r2SCAN molecular dynamics run on MgO (space group #225), O recoil, 184-atom simulation box at 0 K, 6 bonded Mg neighbours, impulse along [-0.73 -0.14 -1] at 37° to the direction towards one of them, O atom 2.9 Å forward along the recoil axis and 0.6 Å off it finished: peak kinetic energy of the most energetic secondary recoil for a primary recoil of 11.9 eV = 1.9 eV, peak kinetic energy of the most energetic secondary recoil for a primary recoil of 17.2 eV = 2.6 eV, peak kinetic energy of the most energetic secondary recoil for a primary recoil of 20.6 eV = 3.0 eV, peak kinetic energy of the most energetic secondary recoil for a primary recoil of 24.8 eV = 3.8 eV, peak kinetic energy of the most energetic secondary recoil for a primary recoil of 27.1 eV = 5.6 eV, peak kinetic energy of the most energetic secondary recoil for a primary recoil of 29.7 eV = 7.7 eV
r2SCAN molecular dynamics run on Si3N4, N recoil, β-Si3N4 type, PKA site: off 3-fold axes, CN = 3 (Si), cell: 182 atoms, 0 K, PKA direction: [-0.03 -0.1 0.13 1], angle to a PKA→neighbor bond vector = 60°, impact parameter b = 0.3 Å for Si at 3.4 Å along the recoil direction finished: peak kinetic energy of the most energetic secondary recoil for a primary recoil of 11.9 eV = 1.4 eV, peak kinetic energy of the most energetic secondary recoil for a primary recoil of 14.3 eV = 1.2 eV, peak kinetic energy of the most energetic secondary recoil for a primary recoil of 17.2 eV = 1.4 eV, peak kinetic energy of the most energetic secondary recoil for a primary recoil of 20.6 eV = 2.4 eV, peak kinetic energy of the most energetic secondary recoil for a primary recoil of 24.8 eV = 4.9 eV, peak kinetic energy of the most energetic secondary recoil for a primary recoil of 29.7 eV = 8.1 eV
r2SCAN molecular dynamics run on ordered Si0.5Ge0.5 (space group #216), Si recoil, PKA bonded to 4 Ge, 144-atom supercell, T = 0 K, recoil about 3° off [110] and 38° from the direction to a bonded neighbor, impact parameter 0.2 Å with the Si atom 3.9 Å ahead finished: peak kinetic energy of the most energetic secondary recoil for a primary recoil of 18.8 eV = 3.0 eV, peak kinetic energy of the most energetic secondary recoil for a primary recoil of 20.6 eV = 3.8 eV
r2SCAN molecular dynamics run on Al2O3, Al recoil, corundum structure, PKA coordinated by 6 O, 190-atom supercell at 0 K, recoil direction [1 -0.12 -0.88 -0.05], 38° from the direction to a bonded neighbor, impact parameter 0.8 Å with the Al atom 2.7 Å ahead finished: peak kinetic energy of the most energetic secondary recoil for a primary recoil of 88.7 eV = 26.2 eV
r2SCAN molecular dynamics run on AlN (space group #186), N recoil, 192-atom wurtzite supercell at 0 K, primary knock-on atom bound to 4 Al, impulse approx. 3° from [11-20] and 38° from aiming at a bonded neighbour, launch line offset 0.2 Å from the N atom 3.1 Å ahead finished: peak kinetic energy of the most energetic secondary recoil for a primary recoil of 11.9 eV = 1.9 eV, peak kinetic energy of the most energetic secondary recoil for a primary recoil of 14.3 eV = 2.1 eV, peak kinetic energy of the most energetic secondary recoil for a primary recoil of 17.2 eV = 2.4 eV, peak kinetic energy of the most energetic secondary recoil for a primary recoil of 18.8 eV = 2.6 eV, peak kinetic energy of the most energetic secondary recoil for a primary recoil of 20.6 eV = 2.7 eV
r2SCAN molecular dynamics run on SiC (space group #216), C recoil, PKA bonded to 4 Si, 184-atom supercell, T = 0 K, recoil about 3° off [-1-1-1] and 3° from the direction to a bonded neighbor, impact parameter 0.1 Å with the Si atom 1.9 Å ahead finished: peak kinetic energy of the most energetic secondary recoil for a primary recoil of 11.9 eV = 5.6 eV, peak kinetic energy of the most energetic secondary recoil for a primary recoil of 14.3 eV = 7.1 eV, peak kinetic energy of the most energetic secondary recoil for a primary recoil of 17.2 eV = 8.9 eV, peak kinetic energy of the most energetic secondary recoil for a primary recoil of 20.6 eV = 11.3 eV, peak kinetic energy of the most energetic secondary recoil for a primary recoil of 24.8 eV = 14.0 eV, peak kinetic energy of the most energetic secondary recoil for a primary recoil of 29.7 eV = 17.4 eV
r2SCAN molecular dynamics run on Si (space group #227), Si recoil, 144-atom simulation box at 0 K, 4 bonded Si neighbours, knock-on along [-1 0.03 0.54] at 40° to the direction towards one of them, Si atom 3.7 Å forward along the recoil axis and 1.1 Å off it finished: peak kinetic energy of the most energetic secondary recoil for a primary recoil of 20.6 eV = 4.9 eV, peak kinetic energy of the most energetic secondary recoil for a primary recoil of 22.6 eV = 6.2 eV, peak kinetic energy of the most energetic secondary recoil for a primary recoil of 24.8 eV = 7.9 eV, peak kinetic energy of the most energetic secondary recoil for a primary recoil of 29.7 eV = 11.6 eV, peak kinetic energy of the most energetic secondary recoil for a primary recoil of 32.6 eV = 13.9 eV, peak kinetic energy of the most energetic secondary recoil for a primary recoil of 35.7 eV = 16.3 eV
r2SCAN molecular dynamics run on HfO2, Hf recoil, monoclinic baddeleyite structure, axes a < b < c, β = 99°, bonded to 7 O, 192-atom cell at 0 K, kicked along [1 0.27 -0.19], 39° from pointing at a bonded neighbour, on a line that passes 0.9 Å from the O atom 4.3 Å ahead (remark: may be off, as a trajectory didn't conserve energy well) finished: peak kinetic energy of the most energetic secondary recoil for a primary recoil of 10.9 eV = 0.6 eV, peak kinetic energy of the most energetic secondary recoil for a primary recoil of 11.9 eV = 0.7 eV
r2SCAN molecular dynamics run on SiO2, O recoil, 180-atom α-quartz-type supercell at 0 K, primary knock-on atom with 2 bonded Si neighbors, impulse tilted approx. 3° from [000-1] and 45° from the direction toward one of them, Si atom at forward distance 1.1 Å and perpendicular distance 1.2 Å finished: peak kinetic energy of the most energetic secondary recoil for a primary recoil of 11.9 eV = 1.2 eV, peak kinetic energy of the most energetic secondary recoil for a primary recoil of 14.3 eV = 1.6 eV, peak kinetic energy of the most energetic secondary recoil for a primary recoil of 17.2 eV = 1.8 eV, peak kinetic energy of the most energetic secondary recoil for a primary recoil of 18.8 eV = 1.7 eV, peak kinetic energy of the most energetic secondary recoil for a primary recoil of 20.6 eV = 1.6 eV